DFT results

HgBaAsH [P4/nmm], -1% equibiaxial strain in (001) by DFT-LDA → atomic volume 20.9 Å³ per atom
In₂O [P6₃mc], in the Sc₂O lattice by r2SCAN meta-GGA → density of states N(E) averaged over approximately EF ± 0.2 eV 0.289 states/eV per atom